Calculated properties

Formula, Symmetry, Case, Functional, Remark, Result
TiTa₂VC₃, #160, -, PET-OMat-S (machine-learned potential), -, volume 11.7 Å³/atom
alpha-Li₃N, -, biaxially strained by -2.4% in the (0001) plane, PBEsol, -, strain normal to the (0001) plane 0.230 %
YInS₃, #36, -, optB88-vdW, -, calculated band gap 1.79 eV
Zr₃TiO₈, #121, "under biaxial strain of +1.6% in the (001) plane, other dimensions fixed", mBJ, doubtful, hole mass (harmonic mean over directions) 2.056 m_e